NaHg2UCl6 (Fm-3m)
functional: r2SCAN+U
valence band effective density of states Nv at 300 K: 4.9e+20 cm⁻³
splitting between the top valence band and the next same-spin band: 0.00 eV
absolute VBM↑–VBM↓ separation: 0.01 eV

Al2V2O7 (C2/c)
functional: r2SCAN+U
valence band effective density of states Nv at 300 K: 1e+20 cm⁻³
splitting between the top valence band and the next same-spin band: 0.00 eV
absolute VBM↑–VBM↓ separation: 2.43 eV

Rb4BiNp3S8 (R-3m)
functional: r2SCAN+rVV10
valence band effective density of states Nv at 300 K: 9.5e+19 cm⁻³
splitting between the top valence band and the next same-spin band: 0.00 eV
absolute VBM↑–VBM↓ separation: 2.02 eV

Ba4AgF10 (R-3m)
functional: DFT-r2SCAN
valence band effective density of states Nv at 300 K: 2.6e+20 cm⁻³
splitting between the top valence band and the next same-spin band: 0.18 eV
absolute VBM↑–VBM↓ separation: 0.33 eV

K4CuNi3F12 (Im-3m)
functional: r2SCAN+U
valence band effective density of states Nv at 300 K: 5e+20 cm⁻³
splitting between the top valence band and the next same-spin band: 1.06 eV
absolute VBM↑–VBM↓ separation: 0.46 eV

FeGa2SnO6 (P1)
functional: r2SCAN+U
valence band effective density of states Nv at 300 K: 1.9e+21 cm⁻³
splitting between the top valence band and the next same-spin band: 2.31 eV
absolute VBM↑–VBM↓ separation: 1.10 eV

Rb3AcPu2S6 (C2/m)
functional: r2SCAN+rVV10
valence band effective density of states Nv at 300 K: 2.7e+20 cm⁻³
splitting between the top valence band and the next same-spin band: 0.00 eV
absolute VBM↑–VBM↓ separation: 1.69 eV

Rb3ScCr2S6 (C2/m)
functional: DFT-r2SCAN
valence band effective density of states Nv at 300 K: 1.5e+20 cm⁻³
splitting between the top valence band and the next same-spin band: 0.00 eV
absolute VBM↑–VBM↓ separation: 0.15 eV

Cs2Ag2US4 (C2/m)
functional: r2SCAN+rVV10
valence band effective density of states Nv at 300 K: 1.2e+20 cm⁻³
splitting between the top valence band and the next same-spin band: 0.33 eV
absolute VBM↑–VBM↓ separation: 0.81 eV

RbAgNiF6 (P312)
functional: r2SCAN+U
valence band effective density of states Nv at 300 K: 1.7e+21 cm⁻³
splitting between the top valence band and the next same-spin band: 0.00 eV
absolute VBM↑–VBM↓ separation: 0.17 eV

KLiPa2S5 (I4/mcm)
functional: DFT-r2SCAN
valence band effective density of states Nv at 300 K: 1.1e+20 cm⁻³
splitting between the top valence band and the next same-spin band: 0.12 eV
absolute VBM↑–VBM↓ separation: 1.60 eV

BaCoF4 (I4/mcm)
functional: r2SCAN+U
valence band effective density of states Nv at 300 K: 4.9e+20 cm⁻³
splitting between the top valence band and the next same-spin band: 0.13 eV
absolute VBM↑–VBM↓ separation: 0.36 eV